{"compound": "KNa2CdH5", "space_group": "Immm", "method": "PET-OMat-S (machine-learned potential)", "lowest optical phonon at the zone centre (negative if imaginary) [cm⁻¹]": 70.19}
{"compound": "BaNbSbO6", "space_group": "Cm", "method": "optB86b-vdW", "formation energy [eV/atom]": -2.49}
{"compound": "AuCu5Sn2", "space_group": "I4/mmm", "method": "PBEsol+D3(BJ)", "formation energy [eV/atom]": -0.01}
{"compound": "In2AlAs3", "space_group": "P3m1", "method": "PBEsol+D3(BJ)", "volume [Å³/atom]": 26.1}
{"compound": "Ge5Si3", "space_group": "R3m", "method": "DFT-r2SCAN", "remark": "without LO-TO splitting", "highest zone-center phonon frequency [cm-1]": 409}
{"compound": "NaCuS", "space_group": "P6_3/mmc", "method": "PET-OMAD-S (machine-learned potential)", "shear modulus (Hill average) [GPa]": 24.33, "Young's modulus (Hill average) [GPa]": 62.40, "elastic constant C11 [GPa]": 137.9, "elastic constant C12 [GPa]": 67.49, "elastic constant C13 [GPa]": 20.59, "elastic constant C33 [GPa]": 40.10}
{"compound": "LiHfPtGa", "space_group": "F-43m", "method": "LAK", "mean electron effective mass [m_e]": 1.50}
{"compound": "Ti3N", "space_group": "Cmmm", "method": "r²SCAN+D3(BJ)-ATM", "density of states within about 0.2 eV of the Fermi level [states/eV per atom]": 0.571, "mean Fermi velocity [10⁵ m/s]": 3.067, "Drude plasma energy (mean over directions) [eV]": 3.637, "resistivity times mean free path, ρλ (mean over directions) [10⁻¹⁶ Ω m²]": 14.10}
{"compound": "Ta2W2S7Se", "space_group": "P3m1", "method": "r²SCAN+rVV10", "calculated band gap [eV]": 0.00}
{"compound": "In4N3Sb", "space_group": "Pm", "method": "DFT (LDA)", "calculated band gap [eV]": 0.00}
{"compound": "RuCoNiAl3", "space_group": "P4mm", "system": "+1% biaxial strain in the (110) plane", "method": "DFT-r2SCAN", "density of states within about 0.2 eV of the Fermi level [states/eV per atom]": 0.349, "energy relative to the unstrained cell [meV/atom]": 3.129, "mean in-plane stress, positive in tension [GPa]": 4.034}
{"compound": "B2 rhodium aluminide", "system": "+1% uniaxial strain along [110]", "method": "r²SCAN+D3(BJ)", "calculated band gap [eV]": 0.00}
{"compound": "HfTe", "space_group": "P6_3mc", "method": "DFT-PBEsol", "remark": "doubtful: the k-mesh, or the interpolation on it, may be too coarse", "density of states within about 0.2 eV of the Fermi level [states/eV per atom]": 0.644, "mean Fermi velocity [10⁵ m/s]": 1.686}
{"compound": "KAg2YCl6", "space_group": "R-3", "method": "PET-MAD-S 1.6 (machine-learned potential)", "formation energy [eV/atom]": -1.79}
{"compound": "KNa2H3F6", "space_group": "C2/m", "method": "r²SCAN+D4", "calculated band gap [eV]": 7.64}
{"compound": "BaNi2Sn2O7", "space_group": "I4/mmm", "method": "HISS", "remark": "not the ground state", "volume [Å³/atom]": 12.0}
{"compound": "MgCdHg2S4", "space_group": "Cm", "method": "optB88-vdW", "remark": "doubtful: it includes the strain energy of another functional's geometry", "formation energy [eV/atom]": -0.67}
{"compound": "Pt2Pd2Zn", "space_group": "Immm", "method": "DFT-PBEsol", "lowest optical phonon at the zone centre (negative if imaginary) [cm⁻¹]": 57.09}
{"compound": "ordered Ca0.75Sr0.25O", "space_group": "Cmmm", "method": "DFT-r2SCAN", "remark": "without LO-TO splitting", "highest zone-center phonon frequency [cm-1]": 491}
{"compound": "In2B2AsBi3", "space_group": "C2", "method": "r²SCAN+SOC", "density of states within about 0.2 eV of the Fermi level [states/eV per atom]": 0.047}
{"compound": "SrPdCu4", "space_group": "P-6m2", "method": "DFT-HSE06", "calculated band gap [eV]": 0.00}
{"compound": "Cs2SrS2O8", "space_group": "R-3m", "method": "DFT-r2SCAN", "remark": "without LO-TO splitting", "highest zone-center phonon frequency [cm-1]": 1163}
{"compound": "Pt2SnPb", "space_group": "P-6m2", "method": "MS-B86bl", "density of states within about 0.4 eV of the Fermi level [states/eV per atom]": 0.408, "energy of mixing from PtSn and PtPb in the P63/mmc structure [meV/atom]": 14.25}
{"compound": "MgHgS2", "space_group": "P-4m2", "method": "PET-OMat-S (machine-learned potential)", "formation energy [eV/atom]": -0.77}